Computed values

| crystal | method | lattice constant a [Å] | density [g/cm³] | mean distance to the nearest neighbour [Å] | mean distance from Hg to its 6 nearest neighbours [Å] | measured |
|---|---|---|---|---|---|---|
| rock-salt mercury selenide | r2SCAN | 5.738 | 9.831 | 2.869 | 2.869 | HgSe (F-43m): density = 8.25 g/cm³ (300 K) |